Simulation summary

bare Ta(110), surface Ta atom (bonded to 10 Ta, and to N of the adsorbate; 0.3 Å above the adsorbate-free surface's top heavy atom) beside intact adsorbed SiMe3(NMe2), coverage 0.81 per nm² by r2SCAN on r2SCAN+rVV10 geometries -> ground-state partial charge on Ta from Bader analysis 0.20 e, QTAIM charge of Ta in the presence of the core hole, including the hole's charge -0.48 e
clean c-TaN(100) with a distorted structure, surface Ta atom (bonded to 5 N, and to C of the adsorbate; 0.6 Å below the adsorbate-free surface's top heavy atom) beside intact adsorbed Pt(MeCp)Me3, surface coverage 0.65 nm⁻² by r2SCAN on r2SCAN+rVV10 geometries (remark: the thin slab distorts; the surface is metastable, as it has a lower form; partly dissociated, with a bond stretched by over 18%) -> ground-state partial charge on Ta from Bader analysis 2.00 e, QTAIM charge of Ta in the presence of the core hole, including the hole's charge 1.48 e